DFT results

compound; space group; functional; result
Al3 Na3 O12 W2; Ia-3d; HSE; "calculated least direct gap 4.62 eV; calculated band gap with spin-orbit coupling 4.57 eV"
Ag3SeS2; I-4m2; r²SCAN; magnetic moment 0.00 μB per atom